[DFT (r2SCAN)] MnYC2 [Amm2]: Drude plasma frequency = 3.02 eV, rms electron group velocity at E_F = 3.87 ×10⁵ m/s, resistivity–mean free path product (ρλ) = 21.7 ×10⁻¹⁶ Ω m², min. plasma freq. = 2.33 eV, maximum plasma energy ħω_p = 3.54 eV, resistivity scaling figure of merit ρλ for the best axis = 16.9 ×10⁻¹⁶ Ω m²
[r2SCAN+rVV10] C6H16ClN [P31c]: bulk-to-shear modulus ratio = 3.65, compressional wave velocity = 3.90 km/s, shear sound velocity = 1.75 km/s, average sound velocity = 1.97 km/s, T_D = 290 K, theoretical minimum κ_L = 1.0 W/(m K)
[DFT (r2SCAN)] BaNi2Si2 [P4/nmm]: DOS(E_F) = 0.47 per eV per atom
[DFT (r2SCAN)] Au3AgCa4 [I4/mmm]: formation enthalpy = -0.7 eV per atom